{"formula": "NbPtGe", "sg": "Pnma", "xc": "optB88-vdW", "remark": "doubtful: it includes the strain energy of another functional's geometry", "E_f [eV per atom]": -0.43}
{"formula": "La2AlFeO6", "sg": "R-3m", "case": "superlattice period 2 + 2", "xc": "DFT-PBEsol", "net magnetization [μ_B/atom]": 0.30}
{"formula": "CdBr2", "case": "sheet, two layers, turned 180°, Br over Cd", "xc": "GLLB-SC", "computed min. direct gap [eV]": 5.190}
{"formula": "W2IrPt", "sg": "Pmm2", "case": "superlattice period 3 + 3", "xc": "DFT-PBEsol", "volume [A^3/atom]": 14.9}
{"formula": "Ba2Au3Al4As", "sg": "P-4m2", "xc": "DFT-PBEsol", "density of electronic states g(E) within roughly 0.4 eV on either side of the Fermi level [states/eV per atom]": 0.517}
{"formula": "Ir3PtCoNi", "sg": "Pc", "case": "superlattice period 2 + 2", "xc": "DFT-PBEsol", "calculated density [g/cm³]": 18.53, "average nearest-neighbor distance [angstrom]": 2.556, "lattice parameter a [angstrom]": 12.77, "b [angstrom]": 5.369, "c [angstrom]": 4.649, "β (conventional cell) [deg]": 90.00}
{"formula": "Cr3Mo3Ge2", "sg": "R32", "case": "1 + 1 superlattice", "xc": "DFT-r2SCAN", "computed energy gap [eV]": 0.00}
{"formula": "NiAu2Zn", "sg": "P4/mmm", "xc": "DFT-r2SCAN", "volume [A^3/atom]": 14.7}
{"formula": "hcp lutecium", "xc": "r2SCAN-L", "density of electronic states g(E) within roughly 0.4 eV on either side of the Fermi level [states/eV per atom]": 1.524}
{"formula": "CsKAgF5", "sg": "Pmm2", "case": "superlattice period 2 + 2", "xc": "optPBE-vdW", "density of electronic states g(E) within roughly 0.4 eV on either side of the Fermi level [states/eV per atom]": 0.440}
{"formula": "VW3", "sg": "Immm", "xc": "AM05", "density of electronic states g(E) within roughly 0.4 eV on either side of the Fermi level [states/eV per atom]": 0.463}
{"formula": "Cr2Rh", "sg": "Fd-3m", "xc": "PET-OMat-S (machine-learned potential)", "E_f [eV per atom]": -0.02}
{"formula": "Ga2Se2S", "sg": "I41md", "xc": "DFT-HSE06", "threshold energy for strong absorption (10 per micrometer) [eV]": 3.920, "589 nm reflectivity [%]": 16.52, "n at 589 nm": 2.370, "extinction coefficient κ (λ = 589 nm)": 0.000, "n at 193 nm": 2.685, "extinction coefficient κ (λ = 193 nm)": 1.644}
{"formula": "LaTaFeSn2", "sg": "Cmme", "case": "superlattice period 1 + 1", "xc": "DFT-PBEsol", "E_f [eV per atom]": -0.16}
{"formula": "CaUSi4", "sg": "Pmma", "case": "superlattice period 2 + 2", "xc": "DFT-PBEsol", "remark": "not the ground state", "K_0 [GPa]": 96}
{"formula": "K2AlRhSeS3", "sg": "Cm", "case": "superlattice period 2 + 2", "xc": "DFT-PBEsol", "E_f [eV per atom]": -1.00}
{"formula": "Ga2RuIr", "sg": "Fm-3m", "xc": "DFT-PBEsol", "E_f [eV per atom]": -0.42}
{"formula": "Ba2Sr3Pd", "sg": "Immm", "xc": "LDA (VWN)", "density of electronic states g(E) within roughly 0.4 eV on either side of the Fermi level [states/eV per atom]": 1.061}
{"formula": "NbWIr6", "sg": "P-6m2", "case": "superlattice period 1 + 1", "xc": "DFT (LDA)", "remark": "doubtful: it includes the strain energy of another functional's geometry", "E_f [eV per atom]": -0.49}
{"formula": "Ba3PtPd4Au4", "sg": "P2", "case": "superlattice period 2 + 2", "xc": "PET-OMat-S (machine-learned potential)", "K_0 [GPa]": 80}
{"formula": "CdZn2BiSb", "sg": "P3m1", "case": "superlattice period 3 + 3", "xc": "DFT-PBEsol", "density of electronic states g(E) within roughly 0.4 eV on either side of the Fermi level [states/eV per atom]": 0.299}
{"formula": "CrW3", "sg": "Immm", "xc": "DFT-r2SCAN", "density of electronic states g(E) within roughly 0.4 eV on either side of the Fermi level [states/eV per atom]": 0.510}
{"formula": "TaTiCo6", "sg": "P4/nmm", "case": "superlattice period 2 + 2", "xc": "MACE-MPA-0 (machine-learned potential)", "volume [A^3/atom]": 12.1}
{"formula": "YHf2N3", "sg": "P-3m1", "xc": "DFT-HSE06", "remark": "doubtful: it includes the strain energy of another functional's geometry", "E_f [eV per atom]": -1.92}
{"formula": "Rh4Ni", "sg": "I4/mmm", "xc": "DFT-PBEsol", "E_f [eV per atom]": 0.02}
{"formula": "Pd2NiPtSi2", "sg": "P21/m", "case": "superlattice period 2 + 2", "xc": "DFT-r2SCAN", "mean separation ⟨d⟩ between nickel and its 8 closest neighbors [angstrom]": 2.444, "mean separation ⟨d⟩ between platinum and its 8 closest neighbors [angstrom]": 2.533}
{"formula": "PdAu4", "sg": "Immm", "xc": "r2SCAN+rVV10", "computed energy gap [eV]": 0.00}
{"formula": "ordered Cs0.5Rb0.5BrCl2", "sg": "P-3m1", "case": "superlattice period 3 + 3", "xc": "SevenNet-l3i5 (machine-learned potential)", "E_f [eV per atom]": -1.13}
{"formula": "NbIr3", "sg": "Pm-3m", "xc": "LAK", "remark": "doubtful: it includes the strain energy of another functional's geometry", "E_f [eV per atom]": -0.66}
{"formula": "TaCoPtAl", "sg": "Pmma", "xc": "WC", "remark": "doubtful: the average over energy may be far from the value at the Fermi level itself, and can even change the other way", "density of electronic states g(E) within roughly 0.4 eV on either side of the Fermi level [states/eV per atom]": 0.780}
{"formula": "Ag2ZnCdInGa", "sg": "Pm", "case": "2 + 2 superlattice", "xc": "MACE-MPA-0 (machine-learned potential)", "remark": "doubtful: the cells may differ in a second way, such as a distortion that only some of them made, so their differences needn't come from the stated change", "E_f [eV per atom]": 0.01}
{"formula": "TaVPd", "sg": "P4mm", "case": "1 + 1 superlattice", "xc": "DFT-r2SCAN", "volume [A^3/atom]": 15.5}